Calculated properties

We ran HSEsol on tetragonal SrCaNb2O6 (I-42m, no. 121) and found that its near-Fermi-level density of states (DOS, window half-width ≈ 0.4 eV) is 0.228 states/eV per atom.
We ran r2SCAN on a Fe(Cu) center in wurtzite-stannite Cu2CdSiS4 (1 in 8) and found that its total magnetization of the cell is 3 μ_B and its highest spin moment of any atom is 2.669 μ_B.
When cubic W3Pt (Pm-3n, no. 223) is calculated with PBEsol, the V/N is 15.5 Å3/atom.
When orthorhombic SrCo2Ga5 (Immm, no. 71) is calculated with r2SCAN, the near-Fermi-level density of states (DOS, window half-width ≈ 0.4 eV) is 0.578 states/eV per atom.
When a neutral Mn(Au) center in cubic Mn2AuS4 (Fd-3m, no. 227) (28-atom cell) is calculated with PBEsol, the mean outward relaxation of the nearest neighbours around the defect is -0.085 Å and the largest host-atom relaxation distance is 0.086 Å.
We ran r2SCAN on the (010) orthorhombic Li5NBr2 surface (Immm, no. 71) (12.0 Å film) (remark: doubtful: it includes the strain energy of another functional's geometry) and found that its surface energy σ is 0.41 J/m2.
When monoclinic BaPt4Pd8 (C2/m, no. 12) is calculated with HSE12, the near-Fermi-level density of states (DOS, window half-width ≈ 0.4 eV) is 0.675 states/eV per atom.
When monoclinic SnGeS2Se2 (P21/m, no. 11) is calculated with r2SCAN+rVV10, the cell length a is 6.298 Å, the b-axis lattice constant is 3.634 Å and the unit-cell parameter c is 12.08 Å.
When trigonal WMo2O8 (P-3m1, no. 164) is calculated with r2SCAN+rVV10, the V/N is 15.1 Å3/atom.
When a neutral V(N) center (next to 3 Nb and 3 Zr) in hexagonal HfZrNbN3 (P-6m2, no. 187) (48-atom cell, from the pure elements) is calculated with r2SCAN+SOC (remark: doubtful: it includes the strain energy of another functional's geometry), the ΔEf is 3.45 eV.
When the (100) surface of SrZn2GeSi (I4mm) (8.7 Å film) is calculated with r2SCAN+SOC (remark: doubtful), the near-Fermi-level density of states (DOS, window half-width ≈ 0.2 eV) is 0.303 states/eV per atom.
We ran r2SCAN+D3(BJ) on Ta2Pt3S2Se8 (P-1) and found that its near-Fermi-level density of states (DOS, window half-width ≈ 0.4 eV) is 0.285 states/eV per atom.
When trigonal CaMg2PAs (P3m1, no. 156) is calculated with r2SCAN, the calculated bandgap is 1.73 eV.
When Ge substituting for Bi in SrBi2O4 (R-3m) (1 in 8) is calculated with HSE06+D3(BJ), the calculated E_LUMO − E_HOMO is 0.000 eV.
When orthorhombic Ti2NbB4 (Immm, no. 71) is calculated with r2SCAN+SOC, the calculated bandgap is 0.00 eV.
When a Cu(Ir) center in rhombohedral IrRh (R-3m, no. 166) (1 in 16) is calculated with r2SCAN+rVV10, the near-Fermi-level density of states (DOS, window half-width ≈ 0.4 eV) is 1.072 states/eV per atom.
When the (11-20) wurtsalt ZnZrN2 surface (4.9 Å film) is calculated with r2SCAN, the EA is 2.26 eV.
We ran mBEEF on the (010) monoclinic LiMgCl2Br surface (P21/m, no. 11) (11.3 Å film) (remark: doubtful: it includes the strain energy of another functional's geometry) and found that its surface energy σ is 0.23 J/m2.
When the (100) surface of TaW2B4 (Immm) (7.7 Å film) is calculated with r2SCAN, the mean nearest-neighbor separation is 2.027 Å, the z_max − z_min of the slab's atomic positions is 6.266 Å and the minimum interatomic distance is 1.790 Å.
We ran HSE06 on the (010) surface of Lu2S2Te (Immm) (5.2 Å film) and found that its IP is 6.23 eV.
When tetragonal Mg6CuZn (I4/mmm, no. 139) is calculated with HSE06, the near-Fermi-level density of states (DOS, window half-width ≈ 0.2 eV) is 0.323 states/eV per atom.
When orthorhombic Nb2CuSi2 (Immm, no. 71) is calculated with r2SCAN+SOC, the V/N is 14.5 Å3/atom.
We ran r2SCAN+D3(BJ) on a two-dimensional (2D) nanosheet of monoclinic In8TeS2Se5 (Pm, no. 6) (2 layers) (remark: doubtful) and found that its IP is 5.75 eV.
When Pt4Pd5Zn (Pmmm) is calculated with PBEsol, the ΘD (elastic) is 270.8 K.